Calculated properties

Within HISS, KLi2AgI4 (space group Aem2) is found to have a calculated band gap of 4.40 eV.

Within HSEsol, a sheet of TiSnPtS6 (space group R3) (4L) (remark: doubtful: the cells may differ in a second way, such as a distortion that only some of them made, so their differences needn't come from the stated change) is found to have a calculated band gap of 1.52 eV.

Within rMS-RPBEl, VPt4 (space group I4/m) is found to have a calculated band gap of 0.00 eV.

Within HSEsol, Sc2NiAl (space group P4/mmm) is found to have a calculated band gap of 0.00 eV.

CoAs2O6(10-11) (space group P-31m) (6.1 Å thick) was studied in HISS (remark: not the ground state), where its calculated band gap equals 4.90 eV.

Within sX-LDA, In3Ga2P5(1 0 0) (space group I-4m2) (4.0 Å thick) is found to have a calculated band gap of 1.81 eV.

Within r2SCAN, TiCoNiZn(1 1 0) (space group F-43m) (6.1 Å thick) is found to have a calculated band gap of 0.00 eV.

Within sX-LDA, a (010) film of Sr2Zn3O5 (ca. 8 Å thick, in the ordered crystal's own setting, outermost Zn sites occupied by Cd) is found to have a calculated band gap of 2.45 eV.